Calculated properties

Crystal  Symmetry  Theory  Net magnetic moment [μB per atom]
NaClO3  P213  DFT-PBE  0.00
Li3LuO3  R-3c, No. 167  DFT-r2SCAN  0.00
Be3N2  P-4m2  r2SCAN+rVV10  0.00
Tl2MnSnTe4  I-42m, No. 121  r2SCAN+rVV10  0.00